Within r2SCAN+rVV10, Au(111) deposited on Ba2PbO4(112), fit 3 is found to have a shortest distance across of 2.10 Å and an interface dipole of 1.11 eV.
Ba2ZnAs2(110) deposited on SnS2(0001) was studied in r2SCAN+rVV10, where its work of separation equals 0.650 J/m², its shortest distance across equals 3.06 Å and its interface dipole equals -2.97 eV.
Within r2SCAN+rVV10 with HSE06 band edges, Pm-3m SmRh(100) on Fm-3m KI(100) (remark: this method failed a lab check: a barrier's change between two metals on one substrate; 4f levels left out) is found to have an electron barrier of 1.19 eV and a hole barrier of 3.52 eV.
Within r2SCAN+rVV10 with HSE06 band edges, the Zr2N2S(0001)/SiO2(101) [P41212] heterojunction is found to have a valence offset (film less substrate) of 3.01 eV and a conduction offset (film less substrate) of -3.11 eV.
MnPd(101) deposited on Ru(10-11), fit 2 was studied in r2SCAN+rVV10, where its work of separation equals 4.20 J/m², its shortest distance across equals 2.49 Å and its contact potential equals -0.288 eV.
wurtzite-derived Mg2SbN3 (Cmc21) was studied in r²SCAN, where its volume equals 14 Å³ per atom.
Within r2SCAN+rVV10, Pd3Te2(010) deposited on BP(110) (remark: this method failed a lab check: work of separation) is found to have a work of separation of 1.80 J/m².
an Ag(100) contact on Mg3NF3(100) was studied in r2SCAN+rVV10 with HSE06 band edges (remark: this method failed a lab check: a barrier's change between two metals on one substrate), where its electron barrier equals 2.51 eV and its hole barrier equals 2.97 eV.
the Si3Ge(112) [diamond structure (110)]/BeTe(110) heterojunction was studied in r2SCAN+rVV10 with HSE06 band edges, where its valence offset (film less substrate) equals 0.571 eV and its conduction offset (film less substrate) equals -0.988 eV.
Within r2SCAN+rVV10, In2S3(001) deposited on SrTiO3(100) is found to have a work of separation of 1.03 J/m², a shortest distance across of 2.22 Å and an interface dipole of 2.96 eV.
Ir2Si(001) deposited on Pt2Si(101) was studied in r2SCAN+rVV10, where its work of separation equals 2.92 J/m², its shortest distance across equals 2.35 Å and its contact potential equals 0.0383 eV.
the Tl(0001)/SnS monolayer junction was studied in r2SCAN+rVV10, where its unrelaxed work of separation equals 0.501 J/m², its spacing equals 3.11 Å, its work function of the contact equals 3.61 eV and its change of vacuum level on adding the sheet equals 0.126 eV.
Within r2SCAN+rVV10 with HSE06 band edges, the MoO3(100)/SrMg2N2(0001) heterojunction is found to have a valence offset (film less substrate) of -2.06 eV and a conduction offset (film less substrate) of -1.80 eV.
Within r2SCAN+rVV10, Sr2Nb5O9(001) deposited on TaNi3(001) is found to have a work of separation of 2.18 J/m², a shortest distance across of 2.08 Å and a contact potential of -2.07 eV.
Within r2SCAN+rVV10, F-43m GaAs(100) on Fm-3m BaO(100) is found to have a work of separation of 1.16 J/m², a shortest distance across of 1.92 Å and an interface dipole of 3.02 eV.
Y2Ti2O7(110) deposited on Cu2GeS3(010) was studied in r2SCAN+rVV10, where its work of separation equals 0.892 J/m², its shortest distance across equals 1.79 Å and its interface dipole equals -1.06 eV.